- Mg2CdZn3O6 [R3]: GGA-PBEsol E_mix (ref. MgZnO2 and CdZnO2, both P3m1) -5.098 meV atom⁻¹